Computed values

HSE run on magnesium zinc selenide MgZn3Se4 in P-43m, Si at the Zn position, an ordered alloy finished: d_min(Si–Se), q = +2 = 2.31 Å, displacement of Si from the lattice site in charge state +2 = 0.02 Å, d_min(Si–Se), q = 0 = 2.41 Å, displacement of Si from the lattice site in charge state 0 = 1.56 Å